Calculated properties

| compound | symmetry | theory | cell volume per atom [Å^3/atom] |
|---|---|---|---|
| CaFePtSi$_{2}$ | No. 119 | DFT-LDA | 15.5 |
| HfRuGe | P-62m | GGA-PBEsol | 15.9 |